First-principles data

When layered hexagonal GaN alloyed with Li and Ta (12.5% and 12.5% of the cation sublattice, respectively), flat layers imposed (fully relaxed, single Ga$_{36}$Li$_6$Ta$_6$N$_{48}$ SQS) is calculated with DFT (LDA) (remark: not checked against measurements), the energy referenced to the wurtzite polymorph is 189.1 meV per formula unit.
We ran HSE06 on r2SCAN+rVV10 geometries on rock salt AlN with Si on 8.33% of the cation sites and C on 8.33% of the anion sites (stress-free, one quasi-random Al44Si4C4N44 cell) (remark: the same calculation in r2SCAN+rVV10 missed its lab check) and found that its energy referenced to the wurtzite polymorph is 385.7 meV per formula unit.
We ran HSE06 on r2SCAN+rVV10 geometries on rock salt GaN with Li on 16.7% of the cation sites and Ta on 16.7% of the cation sites (stress-free, one quasi-random Ga32Li8Ta8N48 cell) (remark: the same calculation in r2SCAN+rVV10 missed its lab check) and found that its energy referenced to the wurtzite polymorph is 307.3 meV per formula unit.
When layered hexagonal (held flat) GaN with Zn on 12.5% of the cation sites and Sn on 12.5% of the cation sites (stress-free, one quasi-random Ga36Zn6Sn6N48 cell) is calculated with DFT (PBEsol) (remark: not checked against measurements), the energy referenced to the wurtzite polymorph is 383.3 meV per formula unit.
When Al$_{0.67}$Sc$_{0.33}$N in the NaCl (B1) structure containing 8.33% zinc and 8.33% hafnium on the metal sites (fully relaxed, single Al$_{24}$Sc$_{16}$Hf$_4$Zn$_4$N$_{48}$ SQS) is calculated with DFT (PBEsol) (remark: the same calculation in r2SCAN+rVV10 missed its lab check), the energy referenced to the wurtzite polymorph is -7.7 meV per formula unit.
When layered hexagonal AlN alloyed with Be and Si (16.7% and 16.7% of the cation sublattice, respectively), flat layers imposed (fully relaxed, single Al$_{32}$Be$_8$Si$_8$N$_{48}$ SQS) is calculated with DFT (PBEsol) (remark: not checked against measurements), the energy referenced to the wurtzite polymorph is 267.4 meV per formula unit.
We ran DFT (LDA) on layered hexagonal (held flat) AlN with C on 2.08% of the anion sites and O on 2.08% of the anion sites (stress-free, Al48CN46O cell) (remark: not checked against measurements) and found that its energy referenced to the wurtzite polymorph is 173.1 meV per formula unit.
When zinc blende BeO with Zn on 50% of the cation sites (stress-free, one quasi-random Be24Zn24O48 cell) is calculated with DFT (PBEsol) (remark: not checked against measurements), the energy referenced to the wurtzite polymorph is 6.0 meV per formula unit.
We ran DFT (r2SCAN) on rocksalt-structured ZnO with substitutional Y (4.17% of cation sites) and charge-compensating cation vacancies (2.08% of cation sites) (fully relaxed, single Zn$_{45}$Y$_2$O$_{48}$ SQS) (remark: the same calculation in r2SCAN+rVV10 missed its lab check) and found that its energy referenced to the wurtzite polymorph is 164.2 meV per formula unit.
When rocksalt-structured Zn$_{0.67}$Mg$_{0.33}$O with substitutional Ga (8.33% of cation sites) and charge-compensating cation vacancies (4.17% of cation sites) (fully relaxed, single Zn$_{26}$Mg$_{16}$Ga$_4$O$_{48}$ SQS) is calculated with DFT (r2SCAN) (remark: the same calculation in r2SCAN+rVV10 missed its lab check), the energy referenced to the wurtzite polymorph is 13.8 meV per formula unit.
We ran r2SCAN+rVV10 on layered hexagonal AlN alloyed with Mg and Sn (8.33% and 8.33% of the cation sublattice, respectively), flat layers imposed (fully relaxed, single Al$_{40}$Mg$_4$Sn$_4$N$_{48}$ SQS) (remark: not checked against measurements) and found that its energy referenced to the wurtzite polymorph is 216.3 meV per formula unit.